With DD-PBE0 on HSE06 geometries, we obtain for substitutional Pd on the Al site in 2H-AlN (charge +2, spin 1/2, about Cs symmetry, nucleus: Pd with 4 N at 1.96 to 2.00 Å, part of the defect and with the most spin) (remark: transition-metal guests' couplings missed their lab check; the orbital term is left out, and may be large) an anisotropic hyperfine parameter b for ¹⁰⁵Pd (A∥ = a + 2b) of 28.7 MHz.